Relaxed structures from a DFT study of interstitial Ge at the perfect screw dislocation in Si (Fd-3m)

They can include metastable forms and reference structures, such as a clean host or a free molecule. Learned potentials proposed many of the starting structures, and made any amorphous part.

The defect in the dipole's cell (GeSi576, charge -1, net moment 1 μB), relaxed in r2SCAN:
577
Lattice="20.3435 -18.8596 1.9249 19.8426 18.8596 -1.9245 0 0 15.3992" pbc="T T T"
Si 28.89 9.814 -0.952
Si 13.284 8.968 -0.694
Si 26.656 9.071 -0.726
Si 13.279 6.612 -0.628
Si 15.504 9.773 -0.554
Si 24.412 13.011 -0.572
Si 17.763 5.874 -0.461
Si 24.437 5.926 -0.528
Si 19.974 9.038 -0.492
Si 22.195 9.845 -0.533
Si 15.503 12.131 -0.522
Si 22.19 12.203 -0.482
Si 19.981 6.682 -0.449
Si 17.721 12.934 -0.443
Si 17.791 3.52 -0.32
Si 17.698 15.289 -0.309
Si 19.91 16.105 -0.287
Si 13.569 -0.455 0.048
Si 15.733 0.36 -0.029
Si 39.047 0.382 0.019
Si 19.847 18.457 -0.038
Si 5.598 0.443 0.084
Si 24.65 -3.495 0.384
Si 13.504 -2.814 0.36
Si 5.487 2.788 0.36
Si 34.526 3.454 0.395
Si 26.87 -2.682 0.518
Ge 32.259 2.61 0.545
Si 11.319 -3.704 0.645
Si 7.719 3.512 0.608
Si 11.307 -6.023 0.72
Si 7.712 5.887 0.702
Si 29.15 -6.66 0.835
Si 30.014 6.657 0.849
Si 30.02 9.018 0.922
Si 9.054 -6.687 1.046
Si 9.926 6.658 1.046
Si 9.927 9.022 0.964
Si 31.373 -5.901 1.151
Si 31.331 -3.53 1.248
Si 27.769 3.624 1.228
Si 27.77 5.96 1.169
Si 12.161 9.772 1.184
Si 25.544 9.854 1.241
Si 12.204 2.677 1.348
Si 14.411 5.841 1.341
Si 25.544 12.217 1.303
Si 6.764 -2.664 1.38
Si 16.632 6.644 1.438
Si 23.323 6.707 1.408
Si 16.627 9.001 1.387
Si 23.318 9.065 1.375
Si 18.847 9.805 1.431
Si 14.38 12.917 1.389
Si 4.545 -3.486 1.502
Si 33.563 -2.804 1.534
Si 25.572 2.789 1.53
Si 14.425 3.483 1.489
Si 21.103 5.903 1.483
Si 18.84 12.161 1.474
Si 21.057 12.968 1.466
Si 10.286 -0.551 1.604
Si 29.919 -0.346 1.574
Si 18.915 2.734 1.638
Si 21.126 3.547 1.615
Si 21.03 15.322 1.606
Si 33.439 -0.461 1.846
Si 23.382 -0.375 1.92
Si 35.678 0.341 1.941
Si 2.195 0.418 1.91
Si 12.404 0.353 1.882
Si 18.983 0.383 1.905
Si 25.567 0.438 1.86
Si 16.779 -0.435 1.954
Si 6.679 -0.339 2.029
Si 19.155 -16.124 2.187
Si 21.367 -15.306 2.205
Si 21.288 -3.536 2.208
Si 16.832 -2.788 2.185
Si 21.35 -12.949 2.334
Si 19.092 -6.701 2.337
Si 21.312 -5.892 2.347
Si 14.62 -3.593 2.29
Si 23.502 -2.721 2.252
Si 35.652 2.69 2.273
Si 4.362 3.578 2.285
Si 16.875 -12.227 2.376
Si 23.569 -12.142 2.408
Si 16.875 -9.867 2.425
Si 23.574 -9.782 2.439
Si 19.097 -9.059 2.381
Si 14.631 -5.948 2.42
Si 14.65 -13.04 2.468
Si 25.809 -6.606 2.509
Si 10.154 -2.774 2.513
Si 12.412 -9.097 2.625
Si 25.794 -8.966 2.573
Si 12.416 -6.748 2.631
Si 28.057 -3.434 2.553
Si 31.126 3.487 2.612
Si 28.047 -5.817 2.697
Si 8.814 2.868 2.654
Si 31.141 5.848 2.713
Si 8.712 0.562 2.932
Si 28.893 9.823 2.902
Si 7.935 -5.867 3.038
Si 11.059 5.85 3.038
Si 32.506 -6.735 3.091
Si 30.231 -2.556 3.107
Si 28.887 2.878 3.133
Si 26.662 6.709 3.147
Si 26.662 9.068 3.138
Si 7.947 -3.498 3.156
Si 11.061 3.484 3.18
Si 13.285 6.631 3.222
Si 13.281 8.991 3.151
Si 24.439 5.928 3.329
Si 15.505 9.781 3.295
Si 22.191 9.839 3.314
Si 15.5 12.137 3.324
Si 24.408 13.002 3.266
Si 34.706 -3.586 3.447
Si 28.771 0.587 3.371
Si 17.756 5.867 3.386
Si 19.976 6.676 3.397
Si 19.97 9.033 3.355
Si 22.187 12.196 3.364
Si 17.719 12.939 3.406
Si 3.396 -2.717 3.483
Si 15.564 2.695 3.472
Si 17.779 3.511 3.524
Si 24.457 3.573 3.455
Si 17.698 15.295 3.539
Si 36.921 -2.786 3.556
Si 22.245 2.766 3.56
Si 19.909 16.107 3.565
Si 3.244 -0.376 3.821
Si 26.692 -0.357 3.828
Si 36.878 -0.433 3.801
Si 15.604 0.353 3.828
Si 22.297 0.415 3.823
Si 39.084 0.383 3.846
Si 19.846 18.458 3.832
Si 13.379 -0.462 3.93
Si 20.106 -0.404 3.852
Si 5.409 0.438 3.898
Si 32.449 0.354 3.916
Si 22.495 -16.092 4.103
Si 18.025 -15.352 4.146
Si 17.953 -3.572 4.124
Si 20.164 -2.756 4.101
Si 24.643 -3.492 4.243
Si 13.49 -2.806 4.208
Si 5.474 2.797 4.209
Si 18.004 -12.994 4.28
Si 24.691 -12.927 4.334
Si 20.225 -12.183 4.268
Si 20.222 -9.825 4.308
Si 22.444 -9.018 4.349
Si 15.756 -6.731 4.332
Si 22.441 -6.66 4.297
Si 17.974 -5.927 4.256
Si 34.516 3.483 4.257
Si 13.533 -12.251 4.441
Si 15.756 -9.088 4.366
Si 24.664 -5.852 4.392
Si 26.867 -2.684 4.368
Si 32.296 2.677 4.419
Si 26.913 -12.142 4.504
Si 13.537 -9.896 4.503
Si 26.918 -9.785 4.514
Si 11.259 -3.529 4.459
Si 7.659 3.687 4.492
Si 11.266 -5.905 4.556
Si 30.376 -0.505 4.562
Si 7.672 6.007 4.566
Si 29.16 -6.667 4.679
Si 30.01 6.656 4.704
Si 29.147 -9.028 4.758
Si 9.933 9.03 4.812
Si 30.017 9.017 4.773
Si 9.05 -6.672 4.903
Si 9.924 6.671 4.89
Si 31.403 -5.969 4.99
Si 31.391 -3.631 5.005
Si 12.165 9.775 5.047
Si 27.783 3.56 5.144
Si 27.782 5.92 5.051
Si 25.531 9.871 5.085
Si 6.772 -2.695 5.2
Si 12.212 2.647 5.224
Si 14.408 5.829 5.187
Si 16.626 8.998 5.234
Si 23.312 9.067 5.224
Si 25.53 12.225 5.153
Si 14.386 12.915 5.245
Si 4.55 -3.501 5.34
Si 14.432 3.467 5.342
Si 21.096 5.906 5.331
Si 16.63 6.64 5.286
Si 23.314 6.71 5.257
Si 18.848 9.806 5.279
Si 18.843 12.163 5.321
Si 21.063 12.973 5.313
Si 33.59 -2.803 5.378
Si 25.565 2.79 5.395
Si 8.69 0.533 5.452
Si 18.906 2.735 5.482
Si 21.117 3.551 5.461
Si 21.039 15.329 5.453
Si 6.571 -0.371 5.733
Si 33.666 -0.446 5.723
Si 18.97 0.383 5.726
Si 25.609 0.443 5.722
Si 16.78 -0.437 5.754
Si 23.409 -0.373 5.786
Si 2.205 0.416 5.807
Si 35.833 0.36 5.786
Si 12.298 0.322 5.875
Si 19.166 -16.126 6.03
Si 16.826 -2.788 6.024
Si 21.377 -15.314 6.05
Si 14.615 -3.597 6.134
Si 21.287 -3.533 6.061
Si 23.501 -2.718 6.11
Si 35.677 2.702 6.113
Si 4.36 3.574 6.14
Si 21.354 -12.958 6.181
Si 16.881 -12.215 6.229
Si 19.099 -9.053 6.233
Si 19.093 -6.697 6.191
Si 21.313 -5.889 6.199
Si 14.66 -13.02 6.33
Si 23.574 -12.154 6.257
Si 16.878 -9.858 6.277
Si 23.569 -9.797 6.287
Si 14.632 -5.951 6.261
Si 12.406 -9.092 6.447
Si 25.796 -9.014 6.418
Si 12.409 -6.735 6.433
Si 25.794 -6.652 6.354
Si 28.023 -3.507 6.408
Si 8.822 2.756 6.36
Si 31.123 3.468 6.449
Si 28.023 -5.871 6.541
Si 10.163 -2.884 6.505
Si 31.132 5.841 6.563
Si 28.888 9.821 6.749
Si 10.265 -0.578 6.78
Si 7.917 -5.863 6.894
Si 30.285 -2.93 6.936
Si 30.44 -0.61 6.934
Si 11.043 5.846 6.881
Si 32.51 -6.733 6.964
Si 7.916 -3.498 7.034
Si 11.03 3.478 7.002
Si 26.639 6.749 6.972
Si 13.285 8.964 6.997
Si 26.649 9.092 6.975
Si 28.905 2.753 7.058
Si 13.28 6.609 7.067
Si 15.505 9.77 7.144
Si 24.41 13.014 7.123
Si 17.761 5.875 7.236
Si 24.429 5.934 7.176
Si 19.978 6.684 7.248
Si 19.971 9.04 7.206
Si 22.193 9.847 7.164
Si 15.504 12.128 7.175
Si 22.188 12.205 7.217
Si 34.717 -3.589 7.294
Si 3.413 -2.717 7.326
Si 15.578 2.703 7.329
Si 24.44 3.579 7.307
Si 17.722 12.933 7.256
Si 36.929 -2.787 7.411
Si 22.229 2.769 7.408
Si 17.787 3.521 7.376
Si 17.702 15.288 7.391
Si 19.913 16.104 7.413
Si 13.567 -0.454 7.745
Si 3.372 -0.374 7.684
Si 20.058 -0.404 7.694
Si 26.651 -0.381 7.72
Si 36.903 -0.437 7.684
Si 32.476 0.32 7.663
Si 15.731 0.361 7.666
Si 22.255 0.416 7.655
Si 39.083 0.386 7.71
Si 19.852 18.455 7.667
Si 5.597 0.442 7.783
Si 20.152 -2.755 7.949
Si 22.492 -16.09 7.963
Si 18.043 -15.34 7.989
Si 17.941 -3.568 7.972
Si 28.756 0.55 8.024
Si 18.015 -12.986 8.126
Si 20.233 -12.18 8.114
Si 22.439 -6.665 8.146
Si 17.965 -5.924 8.105
Si 24.64 -3.507 8.09
Si 13.503 -2.813 8.058
Si 5.487 2.786 8.059
Si 34.531 3.472 8.098
Si 24.691 -12.93 8.194
Si 20.225 -9.825 8.156
Si 15.751 -9.086 8.217
Si 22.445 -9.021 8.196
Si 15.746 -6.728 8.184
Si 24.661 -5.865 8.237
Si 26.862 -2.705 8.23
Si 32.313 2.653 8.233
Si 13.523 -12.236 8.293
Si 11.319 -3.702 8.344
Si 7.718 3.508 8.307
Si 26.906 -12.131 8.402
Si 13.523 -9.871 8.351
Si 26.911 -9.781 8.393
Si 11.307 -6.021 8.419
Si 7.711 5.882 8.402
Si 29.153 -6.68 8.533
Si 30.013 6.67 8.549
Si 29.148 -9.041 8.613
Si 30.02 9.03 8.623
Si 9.054 -6.682 8.746
Si 9.926 6.649 8.747
Si 9.928 9.011 8.667
Si 31.39 -5.966 8.866
Si 31.395 -3.621 8.931
Si 27.752 3.685 8.932
Si 27.758 6.007 8.868
Si 12.169 9.739 8.889
Si 25.536 9.871 8.94
Si 12.203 2.678 9.048
Si 14.41 5.841 9.04
Si 25.54 12.229 9.002
Si 6.763 -2.663 9.079
Si 16.631 6.644 9.137
Si 23.313 6.716 9.107
Si 16.626 9 9.087
Si 23.313 9.072 9.075
Si 18.847 9.806 9.132
Si 14.387 12.9 9.094
Si 4.543 -3.484 9.2
Si 33.603 -2.816 9.229
Si 25.565 2.793 9.231
Si 14.425 3.484 9.188
Si 21.096 5.908 9.182
Si 18.838 12.161 9.176
Si 21.056 12.969 9.166
Si 10.285 -0.549 9.302
Si 18.905 2.736 9.337
Si 21.114 3.552 9.315
Si 21.028 15.322 9.31
Si 33.58 -0.466 9.555
Si 23.331 -0.38 9.622
Si 2.198 0.416 9.613
Si 12.405 0.353 9.581
Si 18.965 0.385 9.607
Si 25.5 0.432 9.558
Si 35.772 0.354 9.627
Si 16.766 -0.434 9.654
Si 6.676 -0.339 9.729
Si 19.164 -16.122 9.883
Si 21.373 -15.305 9.903
Si 21.279 -3.54 9.907
Si 16.829 -2.787 9.884
Si 21.351 -12.95 10.033
Si 19.09 -6.701 10.037
Si 21.309 -5.894 10.046
Si 14.618 -3.592 9.989
Si 23.489 -2.723 9.952
Si 35.669 2.7 9.969
Si 4.362 3.575 9.986
Si 16.884 -12.22 10.076
Si 23.568 -12.148 10.107
Si 16.877 -9.863 10.125
Si 23.568 -9.79 10.138
Si 19.099 -9.057 10.081
Si 14.631 -5.947 10.12
Si 14.662 -13.025 10.169
Si 25.792 -6.631 10.208
Si 10.155 -2.772 10.212
Si 12.413 -9.092 10.324
Si 25.787 -8.985 10.274
Si 12.416 -6.744 10.331
Si 28.039 -3.502 10.263
Si 31.159 3.49 10.262
Si 28.029 -5.869 10.393
Si 8.812 2.867 10.355
Si 31.152 5.853 10.401
Si 28.776 0.58 10.486
Si 8.71 0.561 10.632
Si 28.891 9.833 10.6
Si 7.934 -5.862 10.737
Si 11.059 5.848 10.742
Si 32.522 -6.777 10.804
Si 30.28 -2.845 10.825
Si 28.908 2.883 10.776
Si 26.647 6.743 10.839
Si 26.654 9.093 10.836
Si 7.946 -3.494 10.856
Si 11.06 3.482 10.882
Si 13.287 6.623 10.928
Si 13.285 8.98 10.862
Si 24.432 5.937 11.024
Si 15.507 9.775 10.998
Si 22.19 9.841 11.016
Si 15.502 12.131 11.032
Si 24.407 13.003 10.97
Si 24.443 3.582 11.147
Si 17.754 5.868 11.087
Si 19.973 6.678 11.099
Si 19.969 9.034 11.056
Si 22.186 12.198 11.066
Si 17.719 12.938 11.11
Si 34.714 -3.605 11.153
Si 3.394 -2.718 11.186
Si 15.562 2.697 11.173
Si 17.777 3.512 11.226
Si 17.691 15.294 11.249
Si 36.924 -2.791 11.259
Si 22.234 2.77 11.256
Si 19.903 16.107 11.27
Si 26.766 -0.331 11.438
Si 3.242 -0.378 11.527
Si 36.885 -0.438 11.523
Si 32.551 0.346 11.548
Si 15.601 0.355 11.532
Si 22.267 0.419 11.522
Si 19.836 18.456 11.547
Si 30.439 -0.615 11.577
Si 13.377 -0.46 11.632
Si 20.084 -0.404 11.552
Si 5.407 0.437 11.602
Si 39.088 0.38 11.556
Si 22.496 -16.094 11.804
Si 18.04 -15.345 11.843
Si 17.95 -3.572 11.824
Si 20.159 -2.756 11.801
Si 24.645 -3.482 11.934
Si 13.491 -2.805 11.908
Si 5.473 2.796 11.911
Si 18.012 -12.988 11.979
Si 24.688 -12.931 12.035
Si 20.231 -12.179 11.968
Si 20.224 -9.821 12.008
Si 22.446 -9.016 12.049
Si 15.756 -6.728 12.032
Si 22.443 -6.656 11.996
Si 17.974 -5.926 11.956
Si 34.527 3.48 11.954
Si 13.541 -12.242 12.139
Si 15.759 -9.085 12.066
Si 24.666 -5.847 12.09
Si 26.869 -2.663 12.051
Si 32.308 2.671 12.082
Si 26.911 -12.15 12.205
Si 13.54 -9.889 12.203
Si 26.912 -9.796 12.216
Si 11.259 -3.527 12.158
Si 7.658 3.686 12.194
Si 11.267 -5.901 12.255
Si 7.67 6.005 12.268
Si 29.148 -6.688 12.385
Si 30.016 6.663 12.388
Si 29.141 -9.045 12.46
Si 9.93 9.028 12.518
Si 30.019 9.022 12.465
Si 9.05 -6.665 12.602
Si 9.922 6.67 12.593
Si 31.403 -6.031 12.699
Si 27.783 5.933 12.712
Si 31.405 -3.713 12.758
Si 27.778 3.58 12.773
Si 12.164 9.768 12.755
Si 25.531 9.871 12.792
Si 6.772 -2.694 12.902
Si 12.213 2.647 12.927
Si 14.409 5.828 12.894
Si 16.627 8.997 12.938
Si 23.312 9.067 12.926
Si 25.531 12.225 12.857
Si 14.382 12.913 12.949
Si 4.55 -3.5 13.042
Si 14.432 3.466 13.046
Si 21.096 5.906 13.032
Si 16.631 6.638 12.99
Si 23.314 6.71 12.958
Si 18.849 9.805 12.982
Si 18.844 12.162 13.024
Si 21.063 12.972 13.016
Si 33.588 -2.819 13.075
Si 25.567 2.795 13.069
Si 8.691 0.532 13.154
Si 18.906 2.735 13.184
Si 21.117 3.551 13.163
Si 21.039 15.329 13.155
Si 6.572 -0.371 13.435
Si 23.426 -0.367 13.447
Si 18.97 0.384 13.434
Si 25.637 0.447 13.354
Si 33.604 -0.47 13.457
Si 16.78 -0.436 13.459
Si 35.787 0.342 13.494
Si 2.198 0.415 13.514
Si 12.298 0.322 13.578
Si 19.167 -16.128 13.732
Si 16.827 -2.787 13.726
Si 21.378 -15.315 13.751
Si 14.616 -3.595 13.835
Si 21.291 -3.53 13.757
Si 23.504 -2.71 13.802
Si 35.671 2.687 13.815
Si 4.358 3.576 13.842
Si 21.354 -12.959 13.883
Si 16.885 -12.215 13.928
Si 19.101 -9.051 13.934
Si 19.096 -6.695 13.891
Si 21.316 -5.886 13.899
Si 14.664 -13.02 14.026
Si 23.573 -12.154 13.958
Si 16.88 -9.857 13.977
Si 23.568 -9.798 13.988
Si 14.633 -5.95 13.961
Si 30.326 -0.611 13.957
Si 12.408 -9.089 14.146
Si 25.794 -9.014 14.118
Si 12.41 -6.732 14.133
Si 25.79 -6.652 14.052
Si 28.007 -3.502 14.087
Si 8.822 2.755 14.061
Si 31.126 3.491 14.101
Si 28.013 -5.867 14.239
Si 10.164 -2.884 14.205
Si 31.139 5.853 14.248
Si 10.265 -0.578 14.483
Si 7.918 -5.863 14.596
Si 30.242 -2.859 14.58
Si 11.042 5.847 14.583
Si 32.508 -6.741 14.684
Si 7.916 -3.498 14.734
Si 28.902 2.827 14.666
Si 11.029 3.479 14.703
Si 26.654 6.721 14.668
Si 34.696 -3.592 15.008
Si 3.413 -2.717 15.028
Si 15.581 2.701 15.031
Si 24.452 3.571 14.999
Si 36.909 -2.787 15.118
Si 28.765 0.546 15.146
Si 22.24 2.766 15.103
Si 32.209 0.226 15.34
Si 22.294 0.414 15.347
Si 3.374 -0.374 15.386
Si 20.086 -0.402 15.392
Si 26.658 -0.367 15.367
Si 36.853 -0.437 15.403
Si 20.16 -2.754 15.649
Si 22.49 -16.091 15.665
Si 18.037 -15.347 15.688
Si 17.947 -3.565 15.672
Si 18.011 -12.991 15.827
Si 20.23 -12.181 15.815
Si 22.444 -6.66 15.846
Si 17.968 -5.922 15.805
Si 24.691 -12.928 15.895
Si 20.225 -9.825 15.856
Si 15.753 -9.083 15.916
Si 22.446 -9.017 15.897
Si 15.749 -6.726 15.883
Si 24.667 -5.854 15.936
Si 13.528 -12.232 15.989
Si 13.526 -9.868 16.05
Si 26.906 -12.125 16.103
Si 26.912 -9.774 16.093
Si 29.145 -9.024 16.313
